Computed values

rutile TiO2, Tc-for-Ti substitution, net spin 1 μB at charge +2 and 2 μB at charge +1 | r2SCAN (remark: depends on the cell's size; from an extrapolated curve; such barriers missed their lab check, and real ones can be far lower) | classical electron capture barrier at charge +2 from the configuration coordinate diagram 0.13 eV